First-principles data

* ordered TiSi0.75Ge0.25 (Cm): RPA@r2SCAN energy of mixing from TiSi and TiGe in the Cmcm structure 7.113 meV/atom